Simulation summary

We ran SCAN on B1 C1 Co1 (P-6m2) (at 3 GPa) and found that its density of states within about 0.2 eV of the Fermi level is 0.327 states/eV per atom, its mean Fermi velocity is 3.484 10⁵ m/s, its spin polarisation near the Fermi level is -73.80 % and its largest spin moment on one atom is 1.755 μB.
We ran LAK on Hf1 Nb3 Si4 (Pm) and found that its density of states within about 0.2 eV of the Fermi level is 0.447 states/eV per atom.
When 2H-NbSe2 (P63/mmc) (-1% biaxial strain in the (0001) plane) is calculated with GFN1-xTB (tight binding) (remark: doubtful: it relaxed to a cell whose proportions differ from the given one's by over 8%), the density of states within about 0.2 eV of the Fermi level is 1.409 states/eV per atom, the energy relative to the unstrained cell is 0.885 meV/atom and the mean in-plane stress, positive in tension is -1.148 GPa.
When Cu3 Ni3 Sn2 (Pm) (at 6 GPa) is calculated with GGA-PBE, the density of states within about 0.2 eV of the Fermi level is 0.489 states/eV per atom.
We ran GGA-PBEsol on ordered Hf0.4Zr0.6N (R-3m) and found that its density of states within about 0.2 eV of the Fermi level is 0.330 states/eV per atom.
We ran PW91 on Al2 Mn6 Pt1 (P-62m) (at 5 GPa) (remark: doubtful) and found that its density of states within about 0.2 eV of the Fermi level is 1.136 states/eV per atom.
We ran r2SCAN+D3(BJ) on AgGaOS (Pmm2) (-3.6% biaxial strain in the (010) plane) and found that its density of states within about 0.2 eV of the Fermi level is 0.084 states/eV per atom.
We ran r²SCAN on Ag1 Cu1 (P3m1) (-2.25% biaxial strain in the (11-20) plane) and found that its density of states within about 0.2 eV of the Fermi level is 0.270 states/eV per atom, its mean Fermi velocity is 11.72 10⁵ m/s and its mean in-plane stress, positive in tension is -3.356 GPa.
When BeFeNi2 (P4/mmm) (+2.25% biaxial strain in the (001) plane) is calculated with GGA-PBEsol, the density of states within about 0.2 eV of the Fermi level is 0.575 states/eV per atom, the spin polarisation near the Fermi level is -23.79 % and the largest spin moment on one atom is 2.671 μB.
When Si1 Zr1 (Cmmm) is calculated with GGA-PBE, the density of states within about 0.2 eV of the Fermi level is 0.467 states/eV per atom.
We ran PBE+D3 on Ga3NAs2 (Imm2) and found that its density of states within about 0.2 eV of the Fermi level is 0.035 states/eV per atom.
We ran GGA-PBE on B3 In2 N3 Sb2 (Cm) (at 5 GPa) and found that its density of states within about 0.2 eV of the Fermi level is 0.233 states/eV per atom.
We ran r²SCAN on ordered W0.5Mo0.5N (Imm2) (-1.6% biaxial strain in the (010) plane) and found that its density of states within about 0.2 eV of the Fermi level is 0.422 states/eV per atom, its energy relative to the unstrained cell is 10.15 meV/atom and its mean in-plane stress, positive in tension is -9.992 GPa.
We ran vdW-DF-cx on TlIn2 (P6/mmm) and found that its density of states within about 0.2 eV of the Fermi level is 0.475 states/eV per atom and its mean Fermi velocity is 10.63 10⁵ m/s.
When Fe1 Mn1 Ni6 (Fm-3m) is calculated with GGA-PBE, the density of states within about 0.2 eV of the Fermi level is 0.752 states/eV per atom, the spin polarisation near the Fermi level is -32.82 % and the largest spin moment on one atom is 3.108 μB.
We ran GGA-PBE on FeCo7 (P4/mmm) (+1.12% shear strain between [110] and [001]) and found that its density of states within about 0.2 eV of the Fermi level is 1.078 states/eV per atom, its spin polarisation near the Fermi level is -70.33 %, its largest spin moment on one atom is 2.551 μB, its energy relative to the unstrained cell is 0.547 meV/atom and its shear stress is 1.419 GPa.
We ran GGA-PBEsol on Co7 Rh1 (C2/m) (-2% uniaxial strain along [001]) and found that its density of states within about 0.2 eV of the Fermi level is 1.231 states/eV per atom, its spin polarisation near the Fermi level is -58.06 %, its largest spin moment on one atom is 1.724 μB, its energy relative to the unstrained cell is 4.290 meV/atom and its uniaxial stress, positive in tension is -6.211 GPa.
When Ga1 Hg1 (Aem2) (on the lattice of InGa) is calculated with revPBE (remark: doubtful), the density of states within about 0.2 eV of the Fermi level is 0.415 states/eV per atom.
When a sheet of VTaAs2Br2 is calculated with DFT-LDA, the density of states within about 0.2 eV of the Fermi level is 1.079 states/eV per atom and the largest spin moment on one atom is 0.000 μB.
When Si2CGe (Cm) is calculated with GGA-PBE (remark: doubtful: the k-mesh, or the interpolation on it, may be too coarse), the density of states within about 0.2 eV of the Fermi level is 0.135 states/eV per atom.
When As2 Ca1 Ir2 (I4/mmm) is calculated with DFT-LDA, the density of states within about 0.2 eV of the Fermi level is 0.414 states/eV per atom.
When ordered Ta0.5Nb0.5B (Amm2) (+2.25% shear strain between [001] and [100]) is calculated with AM05, the density of states within about 0.2 eV of the Fermi level is 0.221 states/eV per atom and the mean Fermi velocity is 6.138 10⁵ m/s.
When Hg3CdS2Te2 (P4/mmm) (at 1.5 GPa) is calculated with GGA-PBE, the density of states within about 0.2 eV of the Fermi level is 0.487 states/eV per atom.
We ran DFT-LDA on a sheet of Se2 Sn1 Te2 Zr1 (+2.4% biaxial strain in its plane) (remark: doubtful) and found that its density of states within about 0.2 eV of the Fermi level is 0.274 states/eV per atom.